C₁₆H₁₀Cl₄O₆Zn in No. 2 by r²SCAN + spin-orbit coupling => r2SCAN gap with the coupling 3.43 eV
Tl(NH3)2F in C2/c by r²SCAN + spin-orbit coupling => r2SCAN gap with the coupling 3.45 eV
Na₂CeBr₆ in No. 163 by r²SCAN + spin-orbit coupling => r2SCAN gap with the coupling 1.37 eV
Na₂Tl₂PdO₆ in No. 12 by r²SCAN + spin-orbit coupling => r2SCAN gap with the coupling 1.77 eV
C5H4Br2CuN in P21/c by r²SCAN + spin-orbit coupling => r2SCAN gap with the coupling 1.67 eV
Li₂SrThF₈ in No. 82 by r²SCAN + spin-orbit coupling => r2SCAN gap with the coupling 7.62 eV
Ag₃(AsF₆)F₂ in No. 21 by r²SCAN + spin-orbit coupling => r2SCAN gap with the coupling 1.69 eV
CdZn₂AsI₃ in No. 6 by r²SCAN + spin-orbit coupling => r2SCAN gap with the coupling 1.80 eV